Crystal; Case; Functional; Remark; Result
otherwise clean Si(001)-2×1 with an in-plane strain of +1.5%; "reaction PH2* → PH* + H* (decomposition of an adsorbed fragment; the group's H moves to a surface Si atom that is two bonds from its site, and its P atom bonds to a surface Si atom that is bonded to its site) at the two atoms of one dimer (Si-PH2 and Si-H), 2.44 nm² cell"; r2SCAN+rVV10; "a bare dimer is flat rather than buckled in some state; on this stretched face a flat dimer may be lower"; "ZPVE correction to the activation barrier -0.11 eV; zero-point energy correction to the reaction energy 0.00 eV"
hydroxylated low-cristobalite SiO2(101) with 4.9 non-geminal silanols per nm²; etch step (*O)3Si(OH) + HF(g) + MeOH(g) → (*O)3SiF + CH3OH(g) + H2O(g) (HF replacing OH, with MeOH as the proton's relay), 1.63 nm² cell; r2SCAN+rVV10; -; "difference in zero-point energy between the transition state and the adsorbed state (TS minus adsorbed) 0.00 eV; ΔZPE of the transition state relative to the separated reactants 0.15 eV; ΔZPE for co-adsorbing both reactant molecules prior to reaction 0.15 eV; zero-point contribution to the reaction energy with reactants and products both at infinite separation 0.01 eV"
Si(001)-(2×1)-H surface; "reaction BCl3(g) + H* → BCl2* + HCl(g) (exchange with a surface group; the two bonds swap partners) at a surface Ge atom next to Si, 2.36 nm² cell"; r2SCAN+rVV10; -; "ZPE shift of the forward reaction barrier, from the adsorbed state -0.07 eV; ZPE(TS) − ZPE(separated reactants) -0.06 eV; zero-point vibrational energy (ZPVE) correction to the adsorption energy of the reactant before it reacts 0.01 eV; ΔE_ZPE of the overall reaction, from separated reactants to separated products -0.04 eV"